An In atom (with a share of the trapped electrons; neighbours O at 2.16, 2.18, 2.20 and 2.29 Å; nearest metal Ga at 2.64 Å; 2.96 Å from the defect) at interstitial H (charge -1; as a hydroxyl; nearest metals Zn at 2.7 Å, In at 2.8 Å, Ga at 2.8 Å, In at 3.0 Å and Zn at 3.1 Å) in low-density a-InGaZnO4 model with ρ = 5.24 g·cm⁻³ was studied in r²SCAN ΔSCF (remark: not checked against measurements; a learned potential made the glass; metals trap two of the electrons, and in HSE06 such forms are almost never as stable as charge +1; includes a lasting rearrangement of the glass; without the cell's charged background, about 0.2 eV higher per unit of positive charge), where its In 3d core-level binding energy shift relative to the In average in the defect-free film equals -0.62 eV.